{"formula": "Si vacancy with added H near the interface of SiO2 on Si0.75Ge0.25(001) strained to Si", "case": "in the Si0.75Ge0.25, 3.5 Å away from interface 1", "xc": "HISS", "remark": "one site in one model; a nearby site is lower; a lower state of another sort isn't counted; the defect moves or rebonds away from this site; not checked against measurements", "energy released on binding a free H atom, with the defect in charge state +1 both before and after [eV]": 3.76, "Eb vs. free H atom (EF = Ec of Si0.75Ge0.25, > 0 if bound) [eV]": 3.81}
{"formula": "carbon substituting for oxygen together with added hydrogen near the amorphous SiO2/amorphous InGaZnO4 interface", "case": "z = 1.2 Å into amorphous SiO2, with z = 0 at interface 1", "xc": "DFT-HSE06", "remark": "one site in one model; its depth differs with its charge; not checked against measurements", "energy released on binding a free H atom, with the defect in charge state +1 both before and after [eV]": 4.44}
{"formula": "•As≡Ga2Al dangling bond with an added H, near the Al2O3/GaAs(001) interface with As termination", "case": "1.0 Å into GaAs from its As-terminated (001) underside, which forms interface 2 with Al2O3", "xc": "DFT-r2SCAN", "remark": "one site in one model; a lower structure may be missing; leaves out a rebonding of the stack that the other functionals include; not checked against measurements", "binding energy (BE) relative to gas-phase atomic H (EF − E_VBM = 0 in GaAs, positive means bound) [eV]": 1.61, "energy gain on capture of a neutral H atom from vacuum (Fermi level at the centre of the GaAs gap, positive if exothermic) [eV]": 2.03, "Eb vs. free H atom (EF = Ec of GaAs, > 0 if bound) [eV]": 2.33}
{"formula": "H-decorated V_N near the interface between Si3N4 and the polar Al0.25Ga0.75N surfaces", "case": "a-Si3N4/Al0.25Ga0.75N(000-1) N-face, interface 2, 1.4 Å into the a-Si3N4", "xc": "HISS", "remark": "one site in one model; the passivant doesn't stay bonded at the defect; its depth differs with its charge; not checked against measurements", "binding energy (BE) relative to gas-phase atomic H (EF − E_VBM = 0 in Al0.25Ga0.75N, positive means bound) [eV]": 6.52, "energy gain on capture of a neutral H atom from vacuum (Fermi level at the centre of the Al0.25Ga0.75N gap, positive if exothermic) [eV]": 4.22}